Simulation summary

formula & method & remark & change in threshold voltage [V] & additional thickness [Å] & energy per cation relative to the crystalline oxide [eV] \\
\hline
a-SiO2/a-HfO2 (oxide layer: 50% Al + 50% Eu) & DFT-r2SCAN & a learned potential made the glass & -0.202 & 2.31 & 0.016 \\
a-SiO2/a-HfO2 (oxide layer: 75% Ti + 25% Sn) & DFT-r2SCAN & a learned potential made the glass & -0.150 & 2.55 & 0.380 \\
a-SiO2/a-HfO2 (oxide layer: 50% Pr + 50% V) & DFT-r2SCAN & a learned potential made the glass & -0.285 & 3.18 & -0.464 \\
a-SiO2/a-HfO2 (oxide layer: 50% Ca + 50% Gd) & DFT-r2SCAN & a learned potential made the glass & -0.681 & 2.32 & -0.410 \\
a-SiO2/a-HfO2 (oxide layer: 75% Sc + 25% Ca) & DFT-r2SCAN & a learned potential made the glass & -0.310 & 2.13 & -0.036 \\
a-SiO2/a-HfO2 (oxide layer: 50% Ga + 50% Ra) & DFT-r2SCAN & a learned potential made the glass & -0.599 & 2.90 & -0.737 \\
a-SiO2/a-HfO2 (oxide layer: 75% Al + 25% Th) & DFT-r2SCAN & a learned potential made the glass & 0.058 & 2.25 & 0.447 \\
a-SiO2/a-HfO2 (oxide layer: 75% Gd + 25% Ti) & DFT-r2SCAN & a learned potential made the glass & -0.466 & 2.58 & -0.124 \\
a-SiO2/a-HfO2 (oxide layer: 75% Al + 25% Nb) & DFT-r2SCAN & a learned potential made the glass & 0.291 & 2.31 & 0.300 \\
a-SiO2/a-HfO2 (oxide layer: 75% W + 25% Ga) & DFT-r2SCAN & a learned potential made the glass & 0.032 & 3.81 & 0.154 \\
a-SiO2/a-HfO2 (oxide layer: 75% Sc + 25% Bi) & DFT-r2SCAN & a learned potential made the glass & -0.292 & 2.37 & 0.053 \\
a-SiO2/a-HfO2 (oxide layer: 50% Mg + 50% Pm) & DFT-r2SCAN & a learned potential made the glass & -0.406 & 2.04 & -0.106 \\